[GGA-PBEsol] (101)-oriented alpha-cristobalite SiO2 with 4.9 Q3 Si-OH surface sites per nm², band of the Si-O stretch of OH bonded to Si (the higher in wavenumber of 2 such; one mode per cell) at the reacting site after the step O-Hf(C5H5)2Cl* + H2O → O-Hf(C5H5)2(OH)* + HCl (earlier: HfCp2Cl2 binds at O-H and loses Cl as HCl), A_cell = 1.6 nm² (remark: not checked against measurements; another conformer than in r2SCAN+rVV10; the product may have lower forms): integrated IR absorption intensity per cell, polarised along the surface normal = 47 km/mol
[HSE06 on r²SCAN geometries] In-Ga-Zn oxide (amorphous, 2:1:1 metal atomic ratio), In atom (bonded to 4 O; to 5 O without the defect; 2.68 Å from the defect) at an O vacancy (charge +2; the missing O was bonded to 2 In, 1 Ga and 1 Zn; nearest metals In at 2.1 Å, Ga at 2.4 Å, In at 2.7 Å, Zn at 2.7 Å and In at 3.5 Å) (remark: such values missed their lab check, which had only other elements; a learned potential made the glass): ¹¹⁵In nuclear quadrupole coupling constant (C_Q) = 299 MHz
[r²SCAN on r²SCAN+rVV10 geometries] borosilicate glass with an atomic ratio B:Si = 4:15 (modeled as Si30B8O72), reaction Si-O + H2 → Si-H + H-O of one molecule with one Si-O bond, mean value for 3 representative bonds (remark: the same calculation in r2SCAN+rVV10 missed its lab check on reaction energies; the glass is a bond-switching model): reaction energy ΔE referenced to the isolated molecule and the bare glass, negative if favorable = 1.48 eV
[ωB97X-D3(BJ)] the gas-phase protolysis ZrCl4 + (CH3)2NNH2 → Zr(CH3N(CH3)NH)Cl3 + HCl: first reactant's reacting Zr–Cl bond length = 2.31 angstrom, MBO(Zr–Cl) for the reacting bond in the first reactant = 1.12, Zr Hirshfeld charge (first reactant) = 0.63 e, reacting H-N bond distance in reactant 2 = 1.01 angstrom, Mayer bond order in reactant 2 of the H–N bond involved in the reaction = 0.99
[HSE06 ΔSCF on r²SCAN geometries] amorphous In-Ga-Zn oxide (In:Ga:Zn = 2:1:3), O atom (neighbours Zn at 1.95 Å (which has 4 O), Zn at 1.99 Å (4 O), Zn at 2.05 Å (4 O), Ga at 2.14 Å (4 O); 2.55 Å from the defect) at an O vacancy holding one H (charge +1; as H on metal; the missing O was bonded to 2 In, 1 Ga and 1 Zn; nearest metals Ga at 1.7 Å, In at 2.2 Å, In at 2.5 Å, Zn at 2.5 Å and Ga at 3.2 Å) (remark: not checked against measurements; a learned potential made the glass; without the cell's charged background, about 0.2 eV higher per unit of positive charge): oxygen 1s core-level binding energy minus its mean value in the film without defects = 0.05 eV
[HSE] h-BN, (Al_B–C_B) defect complex, at the measured lattice, charge 0, spin 1/2, about C1 symmetry, nucleus: Al with 4 N at 1.75 to 2.09 Å, part of the defect, 2.72 Å from the atom with the most spin: ²⁷Al quadrupolar coupling constant = 17.6 MHz, quadrupole asymmetry parameter = 0.21, local spin population from Voronoi analysis = 0.023 electrons, N_s↑ − N_s↓ in the atom's PAW sphere = 0.003 electrons, site-projected net spin of p character (PAW sphere) = 0.006 electrons, d-projected spin magnetization within the atom's PAW sphere = 0.003 electrons
[RPBE on r²SCAN geometries] HfC (space group Fm-3m, #225), Cd impurity, rich limits from the elemental reference phases or the onset of spontaneous vacancy formation, neglecting secondary compound phases (remark: the same calculation in r2SCAN missed its lab check): equilibrium activation energy for diffusion by the C vacancy mechanism, relative to its most stable site (Hf-rich limit) = 3.42 eV, activation energy for C-vacancy-mediated diffusion at equilibrium under C-rich conditions, referenced to the most stable site = 5.37 eV
[LAK ΔSCF on r²SCAN geometries] m-HfO2(001) with TiN(111) top and bottom electrodes, O atom (bonded to 3 Hf at 2.02 to 2.20 Å; 2.4 Å from the defect's centre; 3.2 Å into the monoclinic HfO2(001) from the electrode's outer plane) at an O vacancy (0.9 Å outside the electrode's outer plane) in a stack (remark: atoms' shifts narrowly missed their lab check; one small model of the interface): ΔE_B(O 1s) relative to the same atom in the defect-free system = 0.08 eV
[DD-PBE0 on HSE06 geometries] wurtzite GaN (space group P63mc), Ag on Ga's site, charge +1, spin 3/2, about C3v symmetry, nucleus: Ga with 4 N at 1.94 to 1.95 Å, 3.23 Å from the atom with the most spin, mean of 3 alike (remark: the isotropic part lacks core polarization): isotropic hyperfine parameter a(⁶⁹Ga) = -21.3 MHz, dipolar hyperfine coupling T(⁶⁹Ga) (A∥ = A_iso + 2T) = 0.73 MHz
[HSE] diamond (C), (Si_C–C_i) defect complex, lowest formation energy configuration for each q: E_f(strained) − E_f(unstrained) for q = -2 at E_F = E_VBM, hydrostatic ΔV/V_0 = -1.5% = 852 meV, E_f(strained) − E_f(unstrained) for q = -2 at E_F = E_VBM, hydrostatic ΔV/V_0 = +1.5% = -832 meV, change in defect formation energy at -2% biaxial strain in the (001) plane, most favorable orientation, charge state -2, Fermi level at the VBM = 702 meV, change in defect formation energy at +2% biaxial strain in the (001) plane, most favorable orientation, charge state -2, Fermi level at the VBM = -2928 meV, formation enthalpy change of the defect in charge state -2 with uniaxial loading along [110] to -1% strain, preferred orientation, Fermi energy at the valence-band edge = 92 meV, formation enthalpy change of the defect in charge state -2 with uniaxial loading along [110] to +1% strain, preferred orientation, Fermi energy at the valence-band edge = -815 meV
[TASK on r²SCAN geometries] InSb (space group F-43m) doped with 2.3×10²⁰ cm⁻³ Be occupying 1.56% of the In sublattice, periodically repeated neutral impurity, at the pure host's r2SCAN+rVV10 lattice constants, SOC not included (remark: not checked against measurements): number of free holes per dopant atom = 1
[r²SCAN+rVV10] a shorted capacitor of wurtzite Al0.67Sc0.33N (0001) between Mo(110) electrodes, 8 cation planes thick, ordered alloy with zigzag chains of the rarer cation, bcc Mo strained to fit the film, abrupt single-domain model, polarized from bottom to top, with one N vacancy in the layer of cation plane 2 from the bottom, one per 83 Å², neutral cell (remark: not checked against measurements): distance from the removed atom's site to the nearest scandium after ionic relaxation = 2.08 angstrom, distance from the removed atom's site to the nearest nitrogen after ionic relaxation = 2.73 angstrom, distance from the removed atom's site to the nearest aluminum after ionic relaxation = 1.84 angstrom
[r²SCAN on PBEsol geometries] NiAl (space group Pm-3m, #221), randomly distributed substitutional Rh on Ni sites, 11.8 defects per 100 lattice sites, i.e. 24% of the Ni sublattice: electronic density of states at the Fermi energy, N(E_F) = 0.45 states/(eV atom)
[RPBE+D4] In at the coherent interface of Cu(111) with two sheets of h-BN, one solute atom per 0.66 nm², matched at 1:1 surface cells, rotated by 0°, BN strained by 0.7% and 0.7% (remark: the same calculation in r2SCAN missed its lab check; an idealized interface, with no sites tried inside the BN): effect of solute on work of separation, per solute atom, Rice-Wang (positive = cohesion-enhancing, negative = embrittling), Cu-side fracture surface carrying the solute = -0.46 eV
[HSE] monoclinic HfO2 (space group P21/c, #14), (Ba_Hf–F_O) defect complex, O site, CN = 3 (Hf), d_avg = 2.08 Å, M = 1 μB (q = +2), 0 μB (q = +1) (remark: the host itself traps this carrier about as well): trap level E_t − E_v (2+/+) = 0.53 eV, trap depth E_c − E_t (2+/+) = 5.19 eV
[transition-state theory with Eckart tunneling on ωB97M-V//ωB97X-D3(BJ)] gas-phase insertion reaction of SiF2 with SiF4 giving SiF3SiF3 (remark: this method missed its lab check on rates; may be far slower at low pressure): high-pressure-limit log₁₀(reaction efficiency per collision) at 100 °C = -16.5, high-pressure-limit log₁₀(reaction efficiency per collision) at 200 °C = -13.9, high-pressure-limit log₁₀(reaction efficiency per collision) at 300 °C = -12.2, high-pressure-limit log₁₀(reaction efficiency per collision) at 400 °C = -11.0
[r²SCAN on HSE06 geometries] rutile GeO2, (As_Ge–H_i) defect complex, charge +1, spin 1/2, about C1 symmetry, nucleus: O with 1 H at 0.99 Å, 2 Ge at 1.95 to 1.98 Å and 1 As at 2.21 Å, 2.21 Å from the atom with the most spin (remark: this charge is never the stable one; in a test radical the isotropic part was over 25% off the all-electron value): isotropic part of the ¹⁷O hyperfine tensor = -84.2 MHz, A_dip(¹⁷O) (A∥ = A_iso + 2A_dip) = -15.3 MHz
[HSE] nitrided SiO2 on Si0.75Ge0.25(110) strained to Si, Si atom (bonded to 1 O at 1.62 Å, 1 N at 1.75 Å and 2 Si at 2.30 to 2.39 Å; 1.8 Å from the defect's centre; 0.8 Å into the Si0.75Ge0.25 from the interface) at an N dangling bond (backed by two Si) (charge 0; spin moment 1 μB; 0.2 Å into the Si0.75Ge0.25 from the interface) in a stack (remark: one small model of the interface; the defect has rebonded away from its first site): ground-state IAO charge of Si = 0.92 e
[PBE0-D3(BJ)/SMD//B3LYP-D4] aqueous oxidation of the Si-Si bond of SiH(OSiH3)2-SiH3 (a cluster model of silicon's native oxide) by H2O2 with F⁻, +3 explicit H2O, [preassociated etchant] = 1 M, stepwise oxidation (remark: this method missed its lab check): maximum Gibbs energy rise from the reactants or any minimum to a later transition state at 25 °C = 64.5 kJ/mol, per-bond log10 TST rate (rate in s⁻¹) for 1 M preassociated etchant at T = 25 °C = 1.5
[r²SCAN+rVV10] Zr(NEtMe)4 adsorbed on hydroxylated β-Ga2O3(010), with 5.8 terminal OH and 5.8 bridging OH per nm², coverage 0.49 per nm², intact (remark: not checked against measurements; at best metastable, as a reacted form is lower in r2SCAN+rVV10): adsorption energy, defined as E(adsorbate/surface) − E(surface) − E(free adsorbate) = -1.66 eV
[PBE0-D3(BJ)//ωB97X-D3(BJ)] the gas-phase ion-pair formation e⁻ + ScCp2H → ScCp2⁺ + H⁻ + e⁻ (remark: not checked against measurements): thermochemical threshold E_th(0 K) = 7.30 eV
[HSE] ferroelectric LiNbO3 (space group R3c), Fe on Li's site (remark: a charge may not be stable; less sure for a partly filled d or f shell; the host's gap is unsure; this method missed its lab check): trap level E_t − E_v (0/-) = 4.80 eV, trap depth E_c − E_t (0/-) = 0.33 eV
[r²SCAN + T-matrix] 4H-SiC, Zn_C center, 4H, C(h) site, q = -1, S = 1/2 (remark: not checked against measurements; the defect's scattering is probably a little low; a charged defect's resonance can depend on the cell's size; leaves out scattering by the defect's spin or reorientation; rough, as its electronic state depends on the k-points): lowest resonant phonon-scattering frequency, sharp or broad, from the scattering phase shifts = 4.0 THz
[r²SCAN] anatase TiO2, N_i migration, path: the lowest for long-range travel within one plane, charge -1 (remark: it may have changed its form; not checked against measurements): E_m at +2% biaxial (001) in-plane strain = 1.995 eV
[r²SCAN+rVV10] rock salt GaN with Cr on 8.33% of the cation sites, stress-free, one quasi-random Ga44Cr4N48 cell (remark: this method missed its lab check; an electronic state is unsure): energy relative to the wurtzite-type (B4) structure = 679.1 meV per formula unit
[r²SCAN] InP, (Be_In–V_P) defect complex, charge 0, Cs symmetry, local vibrational mode: the 2nd highest of 9: mode kinetic energy fraction on the defect Be = 0.83, largest single-atom fractional contribution to the mode kinetic energy among the 3 P neighbors 2.17 Å away from the Be of the defect = 0.11, mode KE fraction on one P at 2.17 Å from defect Be (2nd highest of 3 values) = 0.03, fraction of the mode's kinetic energy on a P atom 2.17 Å from the defect's Be atom (3rd largest fraction among 3 such atoms) = 0.03, displacement angle θ relative to ⟨111⟩ (defect Be) = 20 deg
[RPBE on r²SCAN geometries] Ag (space group Fm-3m, #225), Cd diffusion via vacancies, on the Ag sublattice, in a pair with one Ag vacancy (remark: the same calculation in r2SCAN missed its lab check on differences between solutes): E_a for diffusion, equilibrium c_v = 1.11 eV, diffusion activation energy at constant vacancy concentration = 0.47 eV
[r²SCAN] amorphous Ga-Zn oxide (Ga:Zn = 1:5), Zn atom (bonded to 4 O; 3.92 Å from the defect) at an O vacancy (charge +2; the missing O was bonded to 4 Zn; nearest metals Zn at 1.9 Å, Zn at 2.0 Å, Zn at 2.3 Å, Zn at 2.4 Å and Ga at 2.9 Å) (remark: not checked against measurements; a learned potential made the glass; without the cell's charged background, about 0.2 eV higher per unit of positive charge; with the core hole its sign may differ): initial-state Zn 1s binding energy relative to the average for zinc in the defect-free film = -0.05 eV, initial-state ΔBE(Zn 1s) vs. the same atom without the defect = 0.03 eV
[RPBE//r²SCAN+rVV10] fluorinated (-111)-oriented slab of monoclinic HfO2 with 18.3 × 10¹⁴ fluorine atoms per cm², reaction Hf* + F* + H(Me2amd)(g) → Hf(Me2amd)* + HF(g) (Me2amd = N,N'-dimethylacetamidinate) at a top Hf atom (originally bonded to 6 F; already out on the surface, 6.3 Å from its lattice site), restructured surface, 1.31 nm² supercell (remark: not checked against measurements; the surface has many rebuilt forms, and lower ones may exist; the surface is metastable, as it has a lower form): ligand-uptake reaction energy = 1.42 eV
[r²SCAN] In-Ga-Zn oxide (amorphous, 2:1:2 metal atomic ratio), In atom (bonded to 5 O; to 4 O without the defect; 2.52 Å from the defect) at interstitial H (charge -1; as a hydroxyl; nearest metals Zn at 2.4 Å, In at 2.5 Å, Zn at 2.7 Å, In at 2.9 Å and In at 3.0 Å) (remark: such values missed their lab check, which had only other elements; a learned potential made the glass; it may ionize in a larger cell; metals trap two of the electrons, and in HSE06 such forms are almost never as stable as charge +1): ¹¹⁵In nuclear quadrupole coupling constant (C_Q) = -145 MHz, η (EFG) = 0.68
[r²SCAN+rVV10//rev-vdW-DF2] dissociation of adsorbed CH3CH into adsorbed CH3C and H on the Si/Ti-terminated Ti5Si3(0001) surface (remark: the same calculation in rev-vdW-DF2 missed its lab check; run without spin, with rev-vdW-DF2's change with spin added; the program warned about an electronic state): reaction barrier measured from the adsorbed reactant = 0.50 eV
[rev-vdW-DF2] CHC adsorbed on the Al/Ir-terminated (110) surface of IrAl precovered with Al at 15.6 nm⁻², lateral cell area: 1.02 nm² (remark: this method missed its lab check on clean surfaces): formation energy referenced to gas-phase CH4 and H2 = 3.43 eV, change in adsorbate binding energy from the clean surface (positive = weakened, negative = strengthened) = 0.54 eV